DFT results

r2SCAN gives HfZrFe [C2/m] a modulus of the Fe atomic spin moment with SO coupling of 1.54 μB.
r2SCAN predicts that NiPt3Cu4 [Immm] has a modulus of the Ni atomic spin moment with SO coupling of 0.94 μB.
r2SCAN predicts that HfTiZn<sub>2</sub> [P4/mmm] has a modulus of the Hf atomic spin moment with SO coupling of 0.28 μB and a modulus of the Ti atomic spin moment with SO coupling of 0.92 μB.
r2SCAN+rVV10 predicts that Tl<sub>2</sub>InPuBr<sub>8</sub> [P2/m] has a modulus of the Pu atomic spin moment with SO coupling of 4.63 μB and a spin contribution to the total magnetic moment with SOC of 4.85 μB per formula unit.
r2SCAN+U gives AcFeHfO<sub>5</sub> [C2/c] a modulus of the Fe atomic spin moment with SO coupling of 3.77 μB.
r2SCAN+U gives RbPuV2O8 [C2/m] a modulus of the Pu atomic spin moment with SO coupling of 2.57 μB and a spin contribution to the total magnetic moment with SOC of 2.85 μB per formula unit.
r2SCAN+rVV10 predicts that TlGeVTe<sub>3</sub> [P2<sub>1</sub>/m] has a modulus of the V atomic spin moment with SO coupling of 2.08 μB and a spin contribution to the total magnetic moment with SOC of 2.04 μB per formula unit.
r2SCAN gives HfFe<sub>5</sub>B<sub>2</sub> [Immm] a modulus of the Hf atomic spin moment with SO coupling of 0.19 μB, a modulus of the Fe atomic spin moment with SO coupling of 2.34 μB, a modulus of the B atomic spin moment with SO coupling of 0.18 μB and a spin contribution to the total magnetic moment with SOC of 10.88 μB per formula unit.
r2SCAN+U gives PuO<sub>3</sub> [Pm-3m] a modulus of the Pu atomic spin moment with SO coupling of 1.95 μB.
r2SCAN predicts that Ag<sub>2</sub>Ta<sub>2</sub>O<sub>7</sub> [Fd-3m] has a modulus of the Ag atomic spin moment with SO coupling of 0.41 μB and a spin contribution to the total magnetic moment with SOC of 1.97 μB per formula unit.
r2SCAN+rVV10 predicts that LiYUS<sub>4</sub> [Imma] has a modulus of the U atomic spin moment with SO coupling of 1.78 μB and a spin contribution to the total magnetic moment with SOC of 1.90 μB per formula unit.
r2SCAN gives FeRh<sub>3</sub>Ir [P2<sub>1</sub>/m] a modulus of the Fe atomic spin moment with SO coupling of 3.29 μB.
r2SCAN gives Ba<sub>4</sub>Pu<sub>3</sub>MoO<sub>12</sub> [Im-3m] a modulus of the Pu atomic spin moment with SO coupling of 3.34 μB, a modulus of the Mo atomic spin moment with SO coupling of 1.01 μB and a spin contribution to the total magnetic moment with SOC of 5.83 μB per formula unit.
r2SCAN gives Li<sub>2</sub>V<sub>3</sub>WN<sub>6</sub> [C2/m] a modulus of the V atomic spin moment with SO coupling of 0.48 μB and a spin contribution to the total magnetic moment with SOC of 0.74 μB per formula unit.
r2SCAN gives Ag2MgNpS4 [P2/m] a modulus of the Np atomic spin moment with SO coupling of 2.80 μB.
r2SCAN+U gives PbVWO<sub>6</sub> [C2] a modulus of the V atomic spin moment with SO coupling of 0.80 μB and a spin contribution to the total magnetic moment with SOC of 1.00 μB per formula unit.
r2SCAN+U predicts that PbZnNiO<sub>4</sub> [Imma] has a modulus of the Ni atomic spin moment with SO coupling of 1.70 μB.
r2SCAN+rVV10 gives Ta<sub>2</sub>VS<sub>6</sub> [Cm] a modulus of the V atomic spin moment with SO coupling of 1.41 μB.
r2SCAN+U predicts that Ta<sub>2</sub>MoO<sub>6</sub> [P4<sub>2</sub>/mnm] has a modulus of the Mo atomic spin moment with SO coupling of 1.29 μB.
r2SCAN+rVV10 gives CsCmSiS<sub>4</sub> [Pnma] a magnitude of the Cm spin magnetic moment with spin-orbit coupling of 6.55 μB.
r2SCAN+rVV10 gives KBeMnTe3 [Cmcm] a modulus of the Mn atomic spin moment with SO coupling of 4.14 μB and a spin contribution to the total magnetic moment with SOC of 4.07 μB per formula unit.
r2SCAN predicts that Fe<sub>2</sub>Pd<sub>3</sub>Pt [Cmmm] has a modulus of the Fe atomic spin moment with SO coupling of 3.41 μB, a modulus of the Pd atomic spin moment with SO coupling of 0.35 μB, a modulus of the Pt atomic spin moment with SO coupling of 0.36 μB and a spin contribution to the total magnetic moment with SOC of 7.95 μB per formula unit.
r2SCAN predicts that Zr<sub>2</sub>Co<sub>3</sub>Ir [R-3m] has a modulus of the Zr atomic spin moment with SO coupling of 0.22 μB, a modulus of the Co atomic spin moment with SO coupling of 1.65 μB and a spin contribution to the total magnetic moment with SOC of 3.87 μB per formula unit.
r2SCAN predicts that LaYSn [I4/mmm] has a modulus of the La atomic spin moment with SO coupling of 0.27 μB, a modulus of the Y atomic spin moment with SO coupling of 0.22 μB and a spin contribution to the total magnetic moment with SOC of 1.06 μB per formula unit.